Calculated properties

Zr2S (P6_3/mmc, #194), -0.75% uniaxial strain along [0001] / HSE / density of states within about 0.2 eV of the Fermi energy 0.305 states/eV per atom / strain energy 0.862 meV/atom / tension-positive uniaxial stress -1.817 GPa